DFT results

vdW-DF-C09 predicts that AgPtIr₂Mo₄ (Pmm2, no. 25) has an average DOS within approximately ±0.4 eV of the Fermi level of 0.616 states/eV per atom.
vdW-DF2 gives Ir₂Ti (C2/m, no. 12) an average DOS within approximately ±0.4 eV of the Fermi level of 0.641 states/eV per atom.
SCAN+rVV10 predicts that Au₂Ti (P6/mmm, no. 191) has an average DOS within approximately ±0.4 eV of the Fermi level of 0.606 states/eV per atom.
PBEsol predicts that Mg5Y (Cmmm) has an average DOS within approximately ±0.4 eV of the Fermi level of 0.625 states/eV per atom.
r2SCAN gives Co₂YSi (Cmcm, no. 63) an average DOS within approximately ±0.4 eV of the Fermi level of 0.692 states/eV per atom.
r2SCAN+D3(BJ) gives Zr2Ti2TeSSe6 (Pm) (1 + 1 superlattice) an average DOS within approximately ±0.4 eV of the Fermi level of 0.338 states/eV per atom.
LDA predicts that CuNiLaSi₂ (P4/nmm, no. 129) has an average DOS within approximately ±0.4 eV of the Fermi level of 0.428 states/eV per atom.
SG4 predicts that AgAu (P4/nmm) (4 + 4 superlattice) has an average DOS within approximately ±0.4 eV of the Fermi level of 0.273 states/eV per atom.